DFT results

| Formula | Space group | Functional | Density of states within about 0.2 eV of the Fermi level [states/eV per atom] |
|---|---|---|---|
| tetragonal BaPt2ScZn | I-4m2, #119 | HSE06 | 0.454 |